Calculated properties

| crystal | system | functional | remark | result |
|---|---|---|---|---|
| a-SiC:H with 42 at.% H (modeled as Si40C44H60) | reaction Si-CH3 + CH3OH → Si-OCH3 + CH4 of one molecule with one Si-CH3 bond, one Si–C bond (1.85 Å, chosen for a low saddle-point energy), Si under attack 4-fold coordinated by C, leaving C shared by 3 H and 1 Si at 105°, 111° and 116° to the bond | r²SCAN+rVV10 | this method missed its lab check on reaction energies; the glass is a bond-switching model | ΔE_r (free gas + empty glass → reacted glass + free gaseous byproduct, < 0 if favorable) -1.30 eV |
| IrO(acac)* → IrO* + acac* on Ir(100) | acac: acetylacetonate | r²SCAN+rVV10//rev-vdW-DF2 | this method puts whole depositions too far uphill | reaction energy for separately adsorbed reactants and products -1.05 eV |
| reaction Si2H6* → 2 SiH3* on Si-terminated IrSi(011) (axes b < a < c) precovered with 2.5 CH2CHCH2 per nm² | simulation cell of 1.57 nm² in the surface plane | optB88-vdW//rev-vdW-DF2 | not checked against measurements; it may split as it lands | reaction energy for separately adsorbed reactants and products -2.63 eV |
| reaction Al(hfac)Cl* → AlCl* + hfac* on Al/Cu-terminated θ-CuAl2(101) | hfac: hexafluoroacetylacetonate | optB88-vdW//rev-vdW-DF2 | this method puts whole depositions too far uphill; the surface itself rearranges | reaction energy for separately adsorbed reactants and products 0.97 eV |
| CH3OH* → CH3O* + H* on Mo(110) precovered with 8.9 Cl/nm² | simulation cell of 1.12 nm² in the surface plane | RPBE//rev-vdW-DF2 | not checked against measurements; the layer rearranges into a higher form than its reference, and a lower one may exist | reaction energy for separately adsorbed reactants and products 0.36 eV |
| reaction Mo(cyclo[CCHCHCHCH])(Cp)* → Mo(Cp)* + cyclo[CCHCHCHCH]* on Si-terminated Mo5Si3(110) | - | r²SCAN+rVV10//rev-vdW-DF2 | this method puts whole depositions too far uphill | reaction energy for separately adsorbed reactants and products -0.15 eV |
| CCHCCCHCHCC* → CHCCCHCHCC* + C* on Rh(100) | - | RPBE//rev-vdW-DF2 | not checked against measurements | reaction energy for separately adsorbed reactants and products -0.35 eV |
| H-transfer step from adsorbed CH3CO to the Pt(111) surface, CH3CO* → CH2CO* + H* | - | optB88-vdW//rev-vdW-DF2 | not checked against measurements | reaction energy for separately adsorbed reactants and products 0.08 eV |
| uncovered amorphous Al2O3 surface | ligand transfer O* + SF4 → O-SF3* + F*, which hands F to a top Al atom (originally bonded to 3 O), lateral cell area of 1.11 nm² | HSE06-D3(BJ)//r²SCAN+rVV10 | not checked against measurements; one patch of a glass that a learned potential made | reaction energy referenced to the separated reactants -2.23 eV |
| reaction Cu(hfac)* → Cu(CF3C(O)CC(CF3)O)* + H* on Al/Cu-terminated η2-CuAl(001) (axes b < c < a) | hfac: hexafluoroacetylacetonate | rev-vdW-DF2 | this method puts whole depositions too far uphill | reaction energy for separately adsorbed reactants and products 1.02 eV |
| AlN(10-10) with each topmost Al capped by one NH2 and each topmost N by one H | etch step *NH + HI(g) → I (held as an anion, near the surface but with no covalent bond to it) + *NH-H (HI splitting its H-I bond), periodic slab with a lateral area of 0.93 nm² | RPBE//r²SCAN+rVV10 | not checked against measurements; other bonds change too | ΔE_rxn from isolated reactants to product -1.02 eV |
| Cl stripping from SiCl2N(C(CH3)(NCH(CH3)2))(CH(CH3)2)* to SiClN(C(CH3)(NCH(CH3)2))(CH(CH3)2)* + Cl* on NiSi(010) with Ni/Si termination (axes b < a < c) | - | RPBE//rev-vdW-DF2 | not checked against measurements; may include a sideways shift of the top layer, which this method favours | reaction energy for separately adsorbed reactants and products -0.68 eV |